[GGA-PBEsol] Zn3HgGe2Te8 in C2: mixing energy relative to Hg2GeTe4 and Zn2GeTe4 in the I-4 structure = 0.771 meV/atom